We ran HSE06 hybrid DFT on Mn₄CoTe₆ (manganese cobalt telluride) in R3̄ and found that its density of states within about 0.4 eV of the Fermi level is 0.309 states/eV per atom, its spin polarisation near the Fermi level is 94.95 % and its largest spin moment on one atom is 4.551 μB.
We ran DFT (PBEsol) on a neutral Sn-on-V antisite in VSnS4 in Imma (36-atom cell) and found that its density of states within about 0.4 eV of the Fermi level is 0.436 states/eV per atom, its net spin moment of the cell is 0.000 μB and its largest spin moment on one atom is 0.000 μB.
We ran DFT (PBEsol) on TaNbC₂ (tantalum niobium carbide) in R3m and found that its density of states within about 0.4 eV of the Fermi level is 0.340 states/eV per atom.
We ran optPBE-vdW on a neutral indium vacancy defect (site 1 of 2) in In₂NAs in Pmc2₁ (32-atom cell) and found that its density of states within about 0.4 eV of the Fermi level is 0.309 states/eV per atom.
When a sulfur atom occupying a phosphorus lattice site (next to 3 Pd) in La₂PtPdP₂ (lanthanum platinum palladium phosphide) in P6̄m2 (1 in 8) is calculated with DFT (PBEsol), the density of states within about 0.4 eV of the Fermi level is 0.499 states/eV per atom.
We ran DFT (PBEsol) on TiWN₂ (titanium tungsten nitride) in P3m1 and found that its density of states within about 0.4 eV of the Fermi level is 0.576 states/eV per atom.
We ran HSE06 hybrid DFT on a titanium atom occupying a zirconium lattice site in Hf₂ZrRhAu₂Al₃ in Amm2 (1 in 4) and found that its density of states within about 0.4 eV of the Fermi level is 0.382 states/eV per atom.
When Re substituting for Mn in Y2MnNi4P3 in P-4m2 (1 in 4) is calculated with HSE12s, the density of states within about 0.4 eV of the Fermi level is 0.322 states/eV per atom, the spin polarisation near the Fermi level is 2.63 %, the net spin moment of the cell is 20.26 μB and the largest spin moment on one atom is 4.337 μB.
When a lead atom occupying a bismuth lattice site in Ca₂BiAs (calcium bismuth arsenide) in P4/mmm (1 in 8) is calculated with DFT (PBEsol), the density of states within about 0.4 eV of the Fermi level is 0.412 states/eV per atom.
We ran r²SCAN+D3(BJ)-ATM on a neutral tantalum vacancy defect in Zr₃TaSi₂ (zirconium tantalum silicide) in Fmm2 (36-atom cell) and found that its density of states within about 0.4 eV of the Fermi level is 0.513 states/eV per atom.
We ran HSE12 on a neutral hafnium vacancy defect (15-fold site) in Hf-Co compound Hf₃Co in Cmcm (24-atom cell) and found that its density of states within about 0.4 eV of the Fermi level is 0.683 states/eV per atom.
When the Pt-Ni-Cu-Al compound PtNi₂Cu₃Al₆ in Fmm2 is calculated with AM05, the density of states within about 0.4 eV of the Fermi level is 0.244 states/eV per atom.
We ran r2SCAN meta-GGA on a scandium atom occupying a tantalum lattice site in A15 Ta₃Au (8.33% Sc) and found that its density of states within about 0.4 eV of the Fermi level is 0.924 states/eV per atom.
When Ga substituting for Pt (next to 8 Fe and 4 Pt) in Fe5Pt3 in Cmmm (1 in 12) is calculated with r²SCAN+rVV10, the density of states within about 0.4 eV of the Fermi level is 0.608 states/eV per atom, the spin polarisation near the Fermi level is -54.40 %, the net spin moment of the cell is 63.99 μB and the largest spin moment on one atom is 3.180 μB.
When a neutral Zn-on-Si antisite (site 2 of 3) in Ru6ZnSi5 in C2/m (24-atom cell) is calculated with HSE06 hybrid DFT, the density of states within about 0.4 eV of the Fermi level is 0.268 states/eV per atom.
When Cd substituting for Zn in Sc4AgZn in P4/mmm (1 in 4) is calculated with GAM, the density of states within about 0.4 eV of the Fermi level is 1.431 states/eV per atom.
We ran r2SCAN meta-GGA on a tungsten atom occupying a scandium lattice site in ScHCl in R3̄m (1 in 8) and found that its density of states within about 0.4 eV of the Fermi level is 0.325 states/eV per atom.
We ran AM05 on a cadmium atom occupying an aluminum lattice site (6-fold site) in Ba-Mg-Al compound Ba₃Mg₂Al₇ in R3̄m (1 in 28) and found that its density of states within about 0.4 eV of the Fermi level is 0.474 states/eV per atom.
When the Pt-Ni compound PtNi₃ in Cmmm is calculated with GAM, the density of states within about 0.4 eV of the Fermi level is 1.424 states/eV per atom, the spin polarisation near the Fermi level is -75.61 % and the largest spin moment on one atom is 0.788 μB.
When a neutral B interstitial in UBC in Cmcm (24-atom cell) is calculated with DFT (PBEsol), the density of states within about 0.4 eV of the Fermi level is 1.101 states/eV per atom.
When TaC (tantalum carbide) in P6̄2m is calculated with DFT (PBEsol), the density of states within about 0.4 eV of the Fermi level is 0.560 states/eV per atom.
When VHfTaC3 in P3m1 is calculated with MVS, the density of states within about 0.4 eV of the Fermi level is 0.286 states/eV per atom.
When Pt2Ni12Si7 in P-6 is calculated with SOGGA, the density of states within about 0.4 eV of the Fermi level is 0.448 states/eV per atom.
We ran r2SCAN meta-GGA on Ti₂B₃ (titanium boride) in Cmcm and found that its density of states within about 0.4 eV of the Fermi level is 0.313 states/eV per atom.